DFT results

* bare Ru(0001), reaction NMe3 → C3H8N* + H* (by C-H scission; NMe3 = trimethylamine), 1.01 nm² cell: r2SCAN+rVV10 atoms-in-molecules (AIM) charge of the reacting Ru atom at the transition state 0.05 e, atoms-in-molecules (AIM) charge of the reacting C atom at the transition state 0.14 e, atoms-in-molecules (AIM) charge of the reacting H atom at the transition state -0.03 e